With WC, we obtain for orthorhombic ordered In0.4Al0.6P0.2As0.8 in Imm2 a formation energy of -0.37 eV/atom. With N12, we obtain for orthorhombic V3MoC4 in Imma (remark: doubtful: it includes the strain energy of another functional's geometry) a formation energy of -0.32 eV/atom.